Calculated properties

We ran PBEsol ΔSCF on r2SCAN+rVV10 geometries on a surface Hf atom (bonded to H and 6 O; 0.9 Å below the adsorbate-free surface's top heavy atom) beside intact adsorbed SiH(NMe2)3 on pristine monoclinic HfO2(-111) (θ = 0.76 nm⁻²) (remark: its lab check passed, but had no case like this; less sure for a transition metal in a compound) and found that its core-level Hf 4f7/2 binding-energy shift (relative to the substrate's own line) is -0.32 eV.
When a surface Cu atom (bonded to 8 Cu, and to C and Ru of the adsorbate; 0.1 Å above the adsorbate-free surface's top heavy atom) beside intact adsorbed Ru(EtCp)2 on adsorbate-free Cu(100) (θ = 0.99 nm⁻²) is calculated with r2SCAN on r2SCAN+rVV10 geometries (remark: partly dissociated, with a bond stretched by over 18%), the Bader charge of Cu (ground state) is 0.12 e and the Bader charge of Cu (with the core hole, counting its charge) is 0.61 e.
When the aqueous oxidation of the Ge-Ge bond of Ge(OGeH3)3-GeH3 (a cluster model of germanium under its native oxide) by HO2⁻ (3 additional explicit water molecules, 1 M etchant, stepwise oxidation) is calculated with PBE0-D3(BJ)/SMD//B3LYP-D4 (remark: this method missed its lab check; ωB97M-V's barriers for Ge and SiGe are far above those from measured etch rates), the Gibbs energy barrier at 25 °C (largest rise from the reactants or any minimum reached first) is 63.5 kJ/mol and the log10 of the Eyring rate per bond in s⁻¹ (25 °C, 1 mol/L of etchant) is 1.7.
When the complex formed by substitutional N on the O site and substitutional Nb on the Sn site (N_{O}–Nb_{Sn}) in rutile tin dioxide (ground-state structure at each charge state q) is calculated with HSE06 (remark: the pair may not be bound; the supercell may bias an open shell's anisotropy; not checked against measurements), the slope of the formation energy with tensile biaxial strain in the (001) plane (charge +1, Fermi level at the valence band top) is -44 meV/% and the slope of the formation energy with tensile strain under uniaxial stress along [100] (charge +1, Fermi level at the valence band top) is -9 meV/%.
When B on Ga's site next to P on N's site in wurtzite GaN (P63mc) (charge +1, spin 1/2, about Cs symmetry, nucleus: Ga with 4 N at 1.95 to 2.09 Å, 3.1 Å from the atom with the most spin) is calculated with r2SCAN on HSE06 geometries (remark: this charge is never the stable one), the quadrupole coupling eQVzz/h of ⁶⁹Ga is 19.2 MHz and the net spin on the atom (in its Voronoi cell) is -0.001 electrons.
We ran r2SCAN+rVV10 on a single Mg adatom on Ti(0001) (unreacted with the surface) (remark: this method missed its lab check; the slab's magnetism may be an artefact) and found that its binding energy against the free atom (positive if bound) is 2.14 eV.
We ran PBEsol on the complex formed by substitutional N on the S site and substitutional Re on the Mo site (N_{S}–Re_{Mo}) in 2H-molybdenum disulphide (2H polytype, at the measured lattice, charge 0, Cs symmetry, local vibrational mode: the 2nd highest of 4) and found that its harmonic wavenumber is 556 cm-1.
When the band of the symmetric Si-C stretch of CH3 bonded to Si (one mode per cell) at the reacting site after the step SiMe3(NMe2) → SiMe3* + NMe2* on bare (0001)-oriented β-Si3N4 surface (1.5 nm² surface cell) is calculated with PBEsol (remark: not checked against measurements; the product may have lower forms), the infrared intensity (per cell, field normal to the surface) is 0.1 km/mol.
We ran ωB97M-V/C-PCM//B3LYP-D4 on hydrolysis of the Ti–O bond in the TiO2 cluster model Ti(OH)3-OTi(OH)3 by H2O in aqueous solution (1 further explicit water, in pure water, hydrolysis) (remark: this method missed its lab check; includes the metal's uptake of water; the metal may hold too few waters; forms with a further bridge, which can be much lower, were left out) and found that its Gibbs energy of the reactant complex relative to the separated reactants (25 °C) is 10.9 kJ/mol, its Gibbs energy of the transition state relative to the separated reactants (Ti-O breaks, 25 °C) is 38.9 kJ/mol and its Gibbs energy of the product complex relative to the separated reactants (25 °C) is 36.0 kJ/mol.
We ran r2SCAN with half a core hole on an O atom (neighbours Ga at 1.77 Å (which has 3 O), Zn at 1.98 Å (4 O), Zn at 2.04 Å (4 O); 3.35 Å from the defect) at an O vacancy (charge +2; the missing O was bonded to 1 Ga and 2 Zn; nearest metals Zn at 1.7 Å, Ga at 2.6 Å, Zn at 3.1 Å, Zn at 3.2 Å and Ga at 3.3 Å) in gallium zinc oxide (amorphous, 1 Ga per 2 Zn) (broadened by 1 eV, energy scale aligned to the experimental peak of ZnO) (remark: not checked against measurements; a learned potential made the glass) and found that its peak cross-section of the O K-edge absorption (1st of 4 peaks) is 0.89 Mb, its peak cross-section of the O K-edge absorption (2nd of 4 peaks) is 1.13 Mb, its peak cross-section of the O K-edge absorption (3rd of 4 peaks) is 0.53 Mb and its peak cross-section of the O K-edge absorption (4th of 4 peaks) is 0.47 Mb.
We ran r2SCAN on N in an interstitial position (N_{i}) in Pt2Si (diplatinum silicide) (No. 139) (remark: not checked against measurements) and found that its formation energy relative to that of N's most stable site (extreme Pt-rich limit, where a native defect costs no energy) is 0.26 eV.
When Be on C's site next to a vacancy of C in C (Fd-3m) (charge -1, spin 1/2, about Cs symmetry, nucleus: C with 4 C at 1.54 to 1.55 Å, 2.45 Å from the atom with the most spin) is calculated with PBEsol on HSE06 geometries, the isotropic ¹³C hyperfine coupling a is 23.3 MHz, the axial ¹³C hyperfine coupling b (A∥ = a + 2b) is 3.57 MHz and the net spin on the atom (in its Voronoi cell) is 0.028 electrons.
We ran r2SCAN+rVV10//rev-vdW-DF2 on O2 adsorbed on Rh(100) (remark: the same calculation in rev-vdW-DF2 missed its lab check) and found that its adsorption energy (negative if bound) is -1.91 eV and its formation energy (against H2O(g) and H2(g)) is 3.06 eV.
When a Ga atom (bonded to 4 O; 3.99 Å from the defect) at interstitial H (charge -1; as H on metal; nearest metals Ga at 1.5 Å, Zn at 2.1 Å, Ga at 2.7 Å, Zn at 2.9 Å and Ga at 3.1 Å) in gallium zinc oxide (amorphous, 1 Ga per 1 Zn) is calculated with r2SCAN (remark: such values missed their lab check; a learned potential made the glass; usually not the lowest form at this charge; includes a lasting rearrangement of the glass), the quadrupole coupling C_Q of ⁷¹Ga is 10.8 MHz and the field-gradient asymmetry η is 0.51.
When bulk InSb (F-43m) in which 6.25% of the antimony sites are occupied by tellurium (impurity density 9.0×10²⁰ cm⁻³) (periodically repeated neutral impurity, at the pure host's r2SCAN+rVV10 lattice constants, SOC not included) is calculated with LAK on r2SCAN geometries (remark: not checked against measurements), the Fermi level above the conduction band edge (undoped host with as many electrons in rigid bands) is 0.999 eV and the density of states at the Fermi level (undoped host with as many electrons in rigid bands) is 4.1e+21 per eV per cm³.
We ran HSE06-D3(BJ)//r2SCAN+rVV10 with a CCSD(T) cluster correction on the etch step (*Si)3SiBr + H2O(g) → (*Si)2SiBr(OH) + *SiH (H2O breaking the Si-Si back bond) on Si(111), with one Br on each top Si atom (1.15 nm² cell) (remark: r2SCAN+rVV10 missed its lab check on barriers; a higher saddle may lie on the way) and found that its activation barrier (from the adsorbed state) is 3.05 eV and its overall barrier (largest rise from any state to a later one) is 3.05 eV.